Formula & Space group & Theory & Remark & Result \\
\hline
NbNaN₂ & P6₃/mmc, no. 194 & r2SCAN+rVV10 & - & magnetization M 0.00 μ_B/atom \\
PaUHf & P63/mmc & r2SCAN & - & magnetization M 0.00 μ_B/atom \\
AuBaSeF & Cmme, no. 67 & r2SCAN+rVV10 & - & cell volume per atom 23.1 Å³/atom \\
Zn₃Ir₃U₃H₂ & P6̄2m, no. 189 & r2SCAN & the magnetic order is undecided & highest magnetic moment on any atom 1.77 Bohr magnetons; net magnetization 0.00 T; Fermi-level spin polarization magnitude 0.0 %; energy of the lowest non-ferromagnetic order relative to the ferromagnetic state -0.3 meV per magnetic atom \\
TiCuKSe₃ & Cmcm, no. 63 & PBE & - & magnetization M 0.00 μ_B/atom \\
beta-zirconium nitride chloride & - & r2SCAN+D4 & - & formation energy from the elements -2.19 eV atom⁻¹ \\
barium monogermanide & Cmcm, no. 63 & PBE & - & formation energy from the elements -0.62 eV atom⁻¹ \\
La2Ni9B6 & R-3m & PBE & - & formation energy from the elements -0.33 eV atom⁻¹ \\
WMnCl₅ & P6̄, no. 174 & r2SCAN+U & - & highest magnetic moment on any atom 4.33 Bohr magnetons; net magnetization 0.00 T; energy of the lowest non-ferromagnetic order relative to the ferromagnetic state -200 meV per magnetic atom \\
LuHfNbO6 & P312 & r2SCAN & - & formation energy from the elements -3.45 eV atom⁻¹ \\
Li3AgS2 & P42/mcm & r2SCAN & - & cell volume per atom 17.6 Å³/atom \\
Be₂LaH₇ & P1, no. 1 & HSE06 & - & computed direct gap Eg^dir 4.09 eV \\